Calculated properties

Formula, Space group, Case, Method, Result
InZn₂La, "Cmcm, No. 63", -, r2SCAN meta-GGA, elastic stiffness C11 129 GPa; elastic stiffness C12 38.6 GPa; elastic stiffness C13 45.9 GPa; elastic stiffness C22 144 GPa; elastic stiffness C23 19.7 GPa; elastic stiffness C33 111 GPa
Sc₈As₃P₃S, "R-3m, No. 166", -, r2SCAN meta-GGA, V/N 20 A^3/atom
OsPa₂Si₂, "Immm, No. 71", 189Os Mössbauer effect, r2SCAN meta-GGA, Os IS (vs. 189Ir source) -0.69 mm/s
RhBaCsO₃, "C2/m, No. 12", -, r2SCAN meta-GGA, electron density-of-states effective mass 8.8 m_e; CB effective density of states at 300 K 6.6e+20 per cm³; CB1–CB2 separation within the CBM spin channel 0.06 eV; m_h 1.7 m_e; valence-band density-of-states effective mass 7.8 m_e; effective density of states for holes at T = 300 K 5.4e+20 per cm³